Computed values

When the surface reaction Mo(NH$_{2}$)F$_{6}$(ads) → Mo(NH$_{2}$)F$_{5}$(ads) + F(ads) on the Mo/N-terminated (001) plane of β-Mo$_{2}$N is calculated with rev-vdW-DF2 (remark: the program warned about an electronic state), the Mo-F bond length in the transition state (breaking bond) is 2.48 Å, the modulus of the imaginary harmonic frequency of the transition structure on a rigid slab is 98 cm-1, the transition-state net Bader charge of the adsorbate is -1.66 e and the zero-point energy correction to the forward activation energy is -0.07 eV.

We ran rev-vdW-DF2 on the surface reaction MoOF$_{4}$* + B* ⟶ MoOF$_{3}$* + BF* on the Mo(110) slab and found that its Mo-F bond length in the transition state (breaking bond) is 1.98 Å, its F-B bond length in the transition state (forming bond) is 2.05 Å, its modulus of the imaginary harmonic frequency of the transition structure on a rigid slab is 246 cm-1, its transition-state net Bader charge of the adsorbate is -2.57 e and its zero-point energy correction to the forward activation energy is -0.03 eV.